Task: estimate the r²SCAN+rVV10 result for CaNpF6 (P-6m2).
Answer: volume 12.1 Å³ per atom

Task: estimate the HSE06 result for NiFeO(AsO$_4$) (No. 2).
Answer: calculated band gap 3.03 eV

Q: What does r²SCAN+rVV10 give for K2Al2Si3O10·2H2O (Fdd2)?
A: The formation energy is -2.52 eV per atom.

Q: What does r²SCAN give for Cs$_3$Tl$_2$Cd$_2$F$_{13}$ (No. 139)?
A: The volume is 16.8 Å³ per atom.

Task: estimate the HSE06 result for La4O4Se3 (Amm2).
Answer: formation energy -3.01 eV per atom

Q: What does r²SCAN give for cesium lithium tungstate (No. 82)?
A: The formation energy is -2.42 eV per atom.

Task: estimate the r²SCAN result for K$_4$Mn$_7$As$_6$ (No. 5).
Answer: formation energy -0.57 eV per atom

Task: estimate the PBE result for sodium yttrium sulfide (No. 166).
Answer: density 3.18 g/cm³, energy above competing phases -144 meV/atom and cohesive energy 4.73 eV/atom